Computed values

NbSi2 thermal ALD with alternating NbCl5 and SiH2Cl2 pulses, NbCl5 first, on Si-terminated NbSi2(10-12), doses: 10 Pa for 2 s then 100 Pa for 10 s, with 5 s purges
functional: a mean-field microkinetic model on RPBE//rev-vdW-DF2 (worse than guessing on published processes)
remark: this model missed its lab check; some by-products' volatility is assumed; saturation is unsure, as dense layers rebuild the surface; self-limited growth; the amount may depend on the film's assumed reach
net areal density of Nb atoms added per cycle at 400 °C: 0.84 atoms/nm²
net areal density of Si atoms added per cycle at 400 °C: 1.7 atoms/nm²